HSE predicts that SrMgCu (P4/nmm, No. 129) has a mean density of states in a window of roughly ±0.2 eV centred on E_F of 0.657 states/eV per atom.